Computed values

rock-salt LaS [Fm-3m], compare: elements / DFT (PBEsol) / electronic band gap from the PBE functional revised for solids (PBEsol): 0.00 eV [measured: band gap = 0 eV (a metal, no gap)]
LaPtSb [P63mc], compare: elements / DFT (PBEsol) / electronic band gap from the PBE functional revised for solids (PBEsol): 0.00 eV
AcAgCu2O7Ra2 [Pmmm], compare: unasked / DFT (PBEsol) / electronic band gap from the PBE functional revised for solids (PBEsol): 0.00 eV
Ca2PtAu [Fm-3m], compare: structure / DFT (PBEsol) / electronic band gap from the PBE functional revised for solids (PBEsol): 0.00 eV
NdO3Sm [Cmc21], compare: mixture / DFT (PBEsol) (remark: 4f levels left out) / electronic band gap from the PBE functional revised for solids (PBEsol): 2.89 eV
AsAuTe [P212121], compare: mixture / DFT (PBEsol) / electronic band gap from the PBE functional revised for solids (PBEsol): 0.14 eV
Al3Be28C14N3 [Imm2], compare: mixture / DFT (PBEsol) / electronic band gap from the PBE functional revised for solids (PBEsol): 0.61 eV